DFT-PBE predicts that a (100) slab of B2 Fe1 Ni1 in Pmn2₁, orthorhombic (9.2 Å film) (remark: doubtful) has a work function of 5.20 eV.
DFT-PBEsol gives CuZn in R-3m an energy of formation of -0.07 eV/atom. In experiments on CuZn (Pm-3m), the formation enthalpy is -24.1 kJ/mol (ordered).
DFT-PBEsol predicts that C2 Ge1 Si3 in I4̄m2, tetragonal (remark: without LO-TO splitting) has a top optical phonon of 739 cm-1.
HSE06@PBE predicts that the (11-20) surface of In2AlSb3 in P3m1 (4.5 Å film) has a calculated smallest direct gap of 1.868 eV.
DFT-PBE predicts that a (0001)-oriented film of Al2 Mg1 (about 7 Å thick ({111} on the underlying cubic axes), with Cd for the outermost Al) (remark: doubtful) has a work function of 4.00 eV.
DFT-PBE gives a neutral V_C center (next to 6 Ta) in C4 Nb1 Ta2 Ti1 in R3m, rhombohedral (32-atom cell) a mean outward shift of the defect site's first shell of neighbours of 0.034 Å and a largest shift of a host atom of 0.047 Å.
DFT (LDA) gives a (100) slab of sodium orthovanadate in I4̄2m, tetragonal (10.0 Å film) an ionization energy of 5.41 eV.
DFT-PBEsol predicts that a (001) slab of lithium gallate in I4₁/amd, tetragonal (8.5 Å film) has an electron affinity of 4.12 eV.
DFT-PBE predicts that the (100) surface of TiVO4 in Cmmm (9.7 Å film) (remark: doubtful: it includes the strain energy of another functional's geometry) has a surface energy of 0.61 J/m2.
DFT-PBEsol predicts that a neutral P_Al center (site 2 of 6) in Al6 As1 P4 Sb1 in Cm, monoclinic (36-atom cell) has a mean outward shift of the defect site's first shell of neighbours of 0.032 Å and a largest shift of a host atom of 0.203 Å.
rev-vdW-DF2 predicts that a free-standing 2D crystal of Bi1 Sb1 Sn1 Te4 in R3m, rhombohedral (2 layers) has a calculated smallest direct gap of 0.446 eV.
DFT-PBE predicts that Cu3NbSe2S2 in Cmm2 has an energy of formation of -0.58 eV/atom.